Q: What does r²SCAN give for IrAg<sub>27</sub>Al<sub>4</sub> in Pm-3m?
A: The mean atomic volume is 16.9 Å³/atom.

Q: What does r²SCAN give for RaBa<sub>3</sub>SrO(O<sub>2</sub>)<sub>4</sub> in I4mm?
A: The mean atomic volume is 17.1 Å³/atom.

Q: What does r²SCAN give for Ba<sub>3</sub>PtZrSe<sub>4</sub>S<sub>2</sub> in Cc?
A: The mean atomic volume is 28.9 Å³/atom.

Task: estimate the r²SCAN+rVV10 result for Ag2InAlTe4 in I-4.
Answer: mean atomic volume 31.8 Å³/atom

Q: What does r²SCAN give for RbBaHf<sub>6</sub>N<sub>9</sub> in C2?
A: The mean atomic volume is 14.9 Å³/atom.

Q: What does r²SCAN give for Cu<sub>6</sub>Al<sub>19</sub>Se<sub>32</sub> in P-42m?
A: The mean atomic volume is 23.4 Å³/atom.

Q: What does r²SCAN give for LiB<sub>6</sub>N<sub>4</sub> in P-3m1?
A: The mean atomic volume is 9.3 Å³/atom.

Task: estimate the r²SCAN+rVV10 result for CsAsO<sub>3</sub> in Pbcm.
Answer: mean atomic volume 18.4 Å³/atom